{"compound": "gas-phase dissociative electron attachment e⁻ + La(OMe)3 → La(OMe)2⁻ + OCH3", "method": "PBE0-D3(BJ)//ωB97X-D3(BJ)", "remark": "not checked against measurements", "thermochemical threshold energy at 0 K [eV]": 3.83}